DFT (PBEsol) run on Co2Fe [C2/m, No. 12], uniaxially strained by +1.5% along [001] finished: first-shell Co bond distance (max.) = 2.568 angstrom, mean transverse normal strain = -0.470 %